| crystal | case | functional | remark | relative stability of substitutional Bi (energy above the lowest-energy Bi state there) [eV] | excess energy of the Bi_Cu–V_Cu defect complex over the most favorable Bi state there [eV] |
|---|---|---|---|---|---|
| Bi diffusion along the Cu(111)/Ti-terminated TiN(111) coincidence interface | periodic interface cell with 4:3 surface cells, 30° between the lattices, TiN strain -2.4% × -2.4% | r2SCAN | this method missed its lab check; an idealized interface | 0.00 | 0.06 |